DFT results

Q: What does HSE03 give for TaVMo2O11 in R3m?
A: The computed Eg (direct) is 2.343 eV.